DFT results

B2Al4AsSb5 in #156 by PET-OMat-S (machine-learned potential) => lowest optical phonon frequency at Γ (imaginary shown as negative) 32.59 cm⁻¹
SnTe3 in #123 by DFT-LDA => lowest optical phonon frequency at Γ (imaginary shown as negative) 39.86 cm⁻¹
CuAgScSi in #216 by DFT-LDA => lowest optical phonon frequency at Γ (imaginary shown as negative) 112.7 cm⁻¹
Sc2RuAg2 in I4/mmm by hybrid DFT (HSE06) => lowest optical phonon frequency at Γ (imaginary shown as negative) 108.6 cm⁻¹
Cu4FeS4 in #121, under an applied pressure of 3 GPa by DFT (PBEsol) => lowest optical phonon frequency at Γ (imaginary shown as negative) 79.64 cm⁻¹
PtRhMo2 in #47 by PET-OMat-S (machine-learned potential) => lowest optical phonon frequency at Γ (imaginary shown as negative) 113.0 cm⁻¹
Sn2CuPd2 in #164 by DFT (PBEsol) => lowest optical phonon frequency at Γ (imaginary shown as negative) 80.35 cm⁻¹
LuBa2PO6 in #225, (001) in-plane biaxial strain of +0.8% by optPBE-vdW => lowest optical phonon frequency at Γ (imaginary shown as negative) 131.9 cm⁻¹
full-Heusler SnPd2Y by DFT (r2SCAN) => lowest optical phonon frequency at Γ (imaginary shown as negative) 60.16 cm⁻¹
Al3GaAs3Sb in #156, (0001) in-plane biaxial strain of +1.2% by hybrid DFT (HSE06) => lowest optical phonon frequency at Γ (imaginary shown as negative) 47.93 cm⁻¹
HgNaCsSe2 in #119 by vdW-DF-C09 => lowest optical phonon frequency at Γ (imaginary shown as negative) 50.43 cm⁻¹
cadmium diarsenide (CdAs2) in #98, -2.4% [110] uniaxial strain by DFT (r2SCAN) => lowest optical phonon frequency at Γ (imaginary shown as negative) 50.91 cm⁻¹, Tr(κ_L)/3 at 300 K 3.691 W m⁻¹ K⁻¹, κ_lat ⊥ c at 300 K 2.831 W m⁻¹ K⁻¹, lattice thermal conductivity parallel to c (300 K) 5.412 W m⁻¹ K⁻¹, direction-averaged lattice contribution to the thermal conductivity at 300 K with every element isotopically pure 3.718 W m⁻¹ K⁻¹